Simulation summary

According to r²SCAN, the (11-2) facet of monoclinic La₂CrRuO₆ (lanthanum chromium ruthenium oxide) (space group P2₁/c) has a surface energy σ of 1.37 J m⁻².

According to r²SCAN+rVV10, monoclinic Rb₄Bi₂Si₂O₇(CO₃)₂ (space group C2) has an electron density-of-states effective mass of 1.04 m_0, a m*_DOS,h of 3.90 m_0, a minimum energy separation to the next conduction band for states near the CBM of 0.14 eV, a m*_e along the lightest axis of 0.84 m_0, a heaviest principal electron mass of 1.42 m_0 and an abs(E_c↑ − E_c↓) of 0.00 eV.

According to GGA-PBEsol, orthorhombic intermetallic RaRhAl₄ (space group Pmma) has a calculated energy gap of 0.00 eV.

At the r²SCAN level, a (112)-oriented tetragonal intermetallic NiBe₃ surface (space group I4/mmm) (no spin) shows a vacuum work function of 5.21 eV.

At the r²SCANh level, rhombohedral Zn₁₅Ti₁₆OsO₄₈ (zinc titanium osmium oxide) (space group R3) shows a calculated energy gap of 1.89 eV.

At the HSE level, trigonal Ba₆HfSn₅O₁₈ (barium hafnium tin oxide) (space group P-3m1) shows a formation energy of -2.46 eV atom⁻¹.

At the G0W0@r²SCAN (with r²SCAN's spin-orbit coupling added) level, orthorhombic BeIn₂O₄ (beryllium indium oxide) (space group Pnma) shows a minimum vertical band gap from one-shot GW with spin-orbit coupling of 4.11 eV and a calculated ΔE_g (direct minus fundamental, SOC-corrected G0W0) of 0.00 eV.

According to r²SCAN, rhombohedral KSr₁₅MgAl₇Nb₈O₄₈ (space group R3m) has a theoretical density of 5.35 g/cm3 and a formation energy with respect to competing phases of 24 meV per atom.

According to r²SCAN+rVV10, tetragonal BaMgTe₂ (barium magnesium telluride) (space group I-42d) has a theoretical density of 4.73 g/cm3, a formation energy with respect to competing phases of 114 meV per atom and an E_coh per atom of 3.72 eV atom⁻¹.

According to r²SCAN, the (051) surface of Be9Zn3As4Te6 (space group C222) has an ionization energy of 5.18 eV.

According to r²SCAN, a (101)-oriented tetragonal intermetallic ZrAg₃ surface (space group I4/mmm) has a surface energy σ of 1.38 J m⁻².

At the r²SCAN+rVV10 level, orthorhombic BaHfTeSe₂ (space group Pnma) shows a formation energy of -1.76 eV atom⁻¹.